Mg2TiGeO6 (C2/m, #12) was studied in r2SCAN, where its mean distance from the Ti site to its 6 nearest neighbours equals 1.963 Å.
Within rVV10, SnTi2Se6 (C2/m) is found to have a mean distance from the Ti site to its 6 nearest neighbours of 2.607 Å.
Within r2SCAN+rVV10, Ti3WSSe7 (Pm, #6) is found to have a mean distance from the Ti site to its 6 nearest neighbours of 2.542 Å.
Within r2SCAN+rVV10, Ti2S3Se (Pm) is found to have a mean distance from the Ti site to its 6 nearest neighbours of 2.452 Å.
Within r2SCAN+D3(BJ), TiPt2S2Se4 (C2/m) is found to have a mean distance from the Ti site to its 6 nearest neighbours of 2.489 Å.
TiHf2S2Se4 (C2, #5) was studied in r2SCAN+rVV10, where its mean distance from the Ti site to its 6 nearest neighbours equals 2.537 Å.
BaTiS3 (C2/m, #12) was studied in r2SCAN, where its mean distance from the Ti site to its 6 nearest neighbours equals 2.428 Å.
Sc3HfTi2P6 (C2/m, #12) was studied in r2SCAN, where its mean distance from the Ti site to its 6 nearest neighbours equals 2.541 Å.
TiNbVN3 (Cm, #8) was studied in r2SCAN, where its mean distance from the Ti site to its 6 nearest neighbours equals 2.148 Å.